DFT results

Q: What does ωB97X-D3(BJ) give for gaseous FeBr2(CO)4⁺ (doublet, cation of: dibromotetracarbonyliron)?
A: The θ$_{min}$(C–Fe–C) is 92 ° and the ∠(C–Fe–C)_max is 173 °.